DFT results

* BaSi6N8 (Imm2): r2SCAN B0 171 GPa
* Ba2LaCu2NbO8 (Ima2): r²SCAN+U B0 130 GPa